- wurtzite aluminum nitride [P6_3mc], vacancy–germanium defect pair (V_N–Ge_Al), charge +1, spin 1/2, about Cs symmetry, nucleus: Ge with 3 N at 1.93 Å, part of the defect and with the most spin: r2SCAN on HSE06 geometries quadrupole coupling eQVzz/h of ⁷³Ge 37.7 MHz, net spin on the atom (in its Voronoi cell) 0.225 electrons
- wurtzite gallium nitride, sulfur–boron defect pair (S_N–B_Ga), q = +1, point group Cs: HSE06 at r2SCAN's lattice mean distance from B to 3 N neighbours (for the defect's B) 1.594 Å
- amorphous gallium zinc oxide with an atomic Ga:Zn ratio of 1:1, O atom (bonded to 2 Ga and 1 Zn; 3.04 Å from the defect) at an O vacancy holding two H (charge +2; as one H on metal and a hydroxyl; the missing O was bonded to 2 Ga and 1 Zn; nearest metals Ga at 1.7 Å, Ga at 1.9 Å, Zn at 2.3 Å, Zn at 2.7 Å and Ga at 3.4 Å): LAK on r2SCAN geometries (remark: such values missed their lab check; a learned potential made the glass; the sign means little, as η is near 1) quadrupole coupling C_Q of ¹⁷O -4.06 MHz
- outward diffusion of F at the Rh(110) surface, 1.6 F atoms/nm², from its most stable site 2.15 to 4.3 Å deep to that up to 2.15 Å deep: rev-vdW-DF2 + harmonic transition-state theory (remark: not checked against measurements) log10 of the rate constant in s⁻¹ (200 °C) 13.0, log10 of the rate constant in s⁻¹ (300 °C) 13.0, log10 of the rate constant in s⁻¹ (400 °C) 13.1
- HCOOH* dissociating to CHOH* + O* on Ru(0001) at 1.9 chd/nm², 1.59 nm² cell, chd: 1,3-cyclohexadiene: optB88-vdW//rev-vdW-DF2 (remark: the same calculation in rev-vdW-DF2 missed its lab check on clean surfaces' barriers; an adsorbed state may be short-lived) reverse activation barrier from the separately adsorbed products 1.31 eV
- monoclinic zirconia, lanthanum–chlorine defect pair (La_Zr–Cl_O), charge +1, spin 1/2, on the O site with 3 Zr at a mean 2.09 Å, about C1 symmetry, nucleus: O with 3 Zr at 2.22 to 2.32 Å and 1 Cl at 2.35 Å, with the most spin: r2SCAN on HSE06 geometries (remark: this charge is never the stable one) quadrupole coupling eQVzz/h of ¹⁷O -11.5 MHz, net spin on the atom (in its Voronoi cell) 0.699 electrons
- the reaction CH3OH* → CH3* + OH* on Mo(321) precovered with 6.3 I per nm², 1.11 nm² cell: harmonic transition-state theory on rev-vdW-DF2 (remark: this method missed its lab check on clean surfaces' barriers; a structure isn't fully relaxed; the program warned about an electronic state) log10 of the forward rate constant in s⁻¹ (200 °C) 1.8, log10 of the forward rate constant in s⁻¹ (300 °C) 3.9, log10 of the forward rate constant in s⁻¹ (400 °C) 5.5, log10 of the backward rate constant in s⁻¹ (300 °C, per site at unit coverages) -7.9, log10 of the reaction probability per collision from the gas (300 °C, if the layer doesn't block it) -6.8
- (101) surface of α-cristobalite SiO2 with 4.9 Q³ silanols/nm², band of the O-C stretch of CH3 bonded to O (the 2nd highest in wavenumber of 3 such; one mode per cell) at the reacting site before the step O-Hf(OMe)3* + H2S → O-Hf(OMe)2(SH)* + MeOH (earlier: Hf(OMe)4 monomer binds at O-H and loses OMe as MeOH), A_cell = 1.6 nm²: r2SCAN+rVV10 (remark: not checked against measurements) infrared intensity (per cell, field normal to the surface) 50 km/mol